Calculated properties

| compound | symmetry | case | method | remark | result |
|---|---|---|---|---|---|
| ordered In0.25Al0.75As | P-43m | substitutional sodium on the indium site, ordered alloy | r²SCAN | - | nearest-neighbour Na–As distance, charge state 0 2.71 Å; off-center distance of the Na dopant, charge state 0 0.24 Å; nearest-neighbour Na–As distance, charge state -1 2.66 Å; off-center distance of the Na dopant, charge state -1 0.21 Å; nearest-neighbour Na–As distance, charge state -2 2.64 Å; off-center distance of the Na dopant, charge state -2 0.02 Å |
| the aqueous reaction Si(OH)3(N(CH3)(SiH3)) + H3PO4 → SiH3(NHCH3) + Si(OH)3(OP(O)(OH)2) | - | undissociated molecules at 1 mol/L in pure water, no explicit solvent | LC-ωPBE-D3(BJ)/SMD//B3LYP-D4 | checked against only a few measurements | Δ_rG(25 °C) -35.3 kJ mol⁻¹ |
| Mo | Im-3m | iodine hopping between interstitial positions, highest TS for 3D diffusion, I coordination: 8 Mo, off-lattice host Mo | r²SCAN | - | shortest iodine-molybdenum distance 2.37 Å; I offset from the closest perfect-lattice Mo position (a vacancy) 1.62 Å; jump length of I 1.12 Å |
| adsorbed I atom on the mixed Al–Rh termination of RhAl(110) in the presence of preadsorbed Cl (6.9 atoms nm⁻²) | - | surface cell area 1.01 nm² | r2SCAN+rVV10//rev-vdW-DF2 | the same calculation in rev-vdW-DF2 missed its lab check on clean surfaces | chemisorption or physisorption energy (negative if bound) -2.39 eV; coverage-induced change in adsorption energy from the clean surface (positive if weaker) 0.88 eV |